Computed values

ZnS0.0625Se0.9375/Zn0.9375Mg0.0625S on Zn0.4375Mg0.5625S(110) by HSE06 + spin-orbit coupling → electron barrier from the first layer into the second -0.0118 eV, hole barrier from the first layer into the second 0.732 eV, calculated first layer's gap 2.38 eV, calculated second layer's gap 3.10 eV
junction between AlP$_{1-x}$Sb$_x$ (x = 0.25) and In$_x$Ga$_{1-x}$P (x = 0.3125), pseudomorphic on In$_{0.3125}$Ga$_{0.6875}$P(110) by HSE06 + spin-orbit coupling → electron barrier from the first layer into the second 0.556 eV, hole barrier from the first layer into the second 0.204 eV, calculated first layer's gap 1.39 eV, calculated second layer's gap 2.15 eV
β-In0.25Ga1.75O3/β-Al0.25In0.25Ga1.5O3 on β-In0.25Ga1.75O3(001) by a dielectric-dependent hybrid + spin-orbit coupling → electron barrier from the first layer into the second 0.151 eV, calculated first layer's gap 4.74 eV, calculated second layer's gap 4.85 eV
junction between β-Ga$_2$O$_3$ and β-(In$_x$Ga$_{1-x}$)$_2$O$_3$ (x = 0.125), pseudomorphic on β-In$_{0.25}$Ga$_{1.75}$O$_3$(001) by a dielectric-dependent hybrid + spin-orbit coupling → electron barrier from the first layer into the second -0.106 eV, calculated first layer's gap 4.80 eV, calculated second layer's gap 4.74 eV
junction between LaGaO$_3$ and CaHf$_x$Sn$_{1-x}$O$_3$ (x = 0.25), pseudomorphic on LaAl$_{0.75}$Y$_{0.25}$O$_3$(001) by a dielectric-dependent hybrid + spin-orbit coupling (remark: this method failed a lab check: barrier for electrons) → electron barrier from the first layer into the second -0.555 eV
junction between Si$_{1-x}$Ge$_x$ (x = 0.75) and Si, pseudomorphic on Si$_{0.25}$Ge$_{0.75}$(001) by HSE06 + spin-orbit coupling → electron barrier from the first layer into the second -0.693 eV, hole barrier from the first layer into the second 0.395 eV, calculated first layer's gap 0.925 eV, calculated second layer's gap 0.627 eV
junction between InP and GaAs, pseudomorphic on In$_{0.25}$Ga$_{0.75}$As(001) by HSE06 + spin-orbit coupling → electron barrier from the first layer into the second 0.0284 eV, hole barrier from the first layer into the second -0.414 eV, calculated first layer's gap 1.41 eV, calculated second layer's gap 1.03 eV; vs measured: the interface of InP with GaAs: conduction band offset 0.43 eV (in size)
CdSe/Cd0.625Mg0.375Se on Zn0.125Cd0.875Se(001) by HSE06 + spin-orbit coupling → electron barrier from the first layer into the second 0.434 eV, hole barrier from the first layer into the second 0.272 eV, calculated first layer's gap 1.37 eV, calculated second layer's gap 2.08 eV
junction between β-(Al$_x$Ga$_{1-x}$)$_2$O$_3$ (x = 0.125) and β-Al$_{0.5}$In$_{0.25}$Ga$_{1.25}$O$_3$, pseudomorphic on β-Ga$_2$O$_3$($\bar{2}$01) by a dielectric-dependent hybrid + spin-orbit coupling → electron barrier from the first layer into the second 0.0961 eV, calculated first layer's gap 5.25 eV, calculated second layer's gap 5.18 eV
junction between β-(Al$_x$In$_{1-x}$)$_2$O$_3$ (x = 0.75) and β-Al$_x$In$_{1-x}$GaO$_3$ (x = 0.75), pseudomorphic on β-Ga$_2$O$_3$(010) by a dielectric-dependent hybrid + spin-orbit coupling → electron barrier from the first layer into the second -0.275 eV, calculated first layer's gap 6.08 eV, calculated second layer's gap 5.54 eV
LaAl0.5In0.5O3/NaTaO3 on NaTaO3(001) by a dielectric-dependent hybrid + spin-orbit coupling (remark: this method failed a lab check: barrier for electrons) → electron barrier from the first layer into the second -2.32 eV
In0.0625Al0.9375As/GaAs on GaAs(001) by HSE06 + spin-orbit coupling → electron barrier from the first layer into the second -0.116 eV, hole barrier from the first layer into the second -0.503 eV, calculated first layer's gap 1.92 eV, calculated second layer's gap 1.30 eV
junction between Si$_{1-x}$Ge$_x$ (x = 0.71875) and Si, pseudomorphic on Si$_{0.75}$Ge$_{0.25}$(001) by HSE06 + spin-orbit coupling → electron barrier from the first layer into the second -0.417 eV, hole barrier from the first layer into the second 0.628 eV, calculated first layer's gap 0.750 eV, calculated second layer's gap 0.961 eV
junction between In$_{0.1875}$Al$_{0.125}$Ga$_{0.6875}$P and AlP, pseudomorphic on GaAs(001) by HSE06 + spin-orbit coupling → electron barrier from the first layer into the second -0.473 eV, hole barrier from the first layer into the second 0.469 eV, calculated first layer's gap 1.89 eV, calculated second layer's gap 1.89 eV
junction between Ge$_{1-x}$Sn$_x$ (x = 0.125) and Si$_{0.15625}$Ge$_{0.71875}$Sn$_{0.125}$, pseudomorphic on Ge$_{0.9}$Sn$_{0.1}$(001) by HSE06 + spin-orbit coupling → electron barrier from the first layer into the second 0.228 eV, hole barrier from the first layer into the second 0.114 eV, calculated first layer's gap 0.280 eV
In0.125Al0.75Ga0.125As/GaAs0.8125P0.1875 on GaAs(001) by HSE06 + spin-orbit coupling → electron barrier from the first layer into the second -0.108 eV, hole barrier from the first layer into the second -0.300 eV, calculated first layer's gap 1.87 eV, calculated second layer's gap 1.46 eV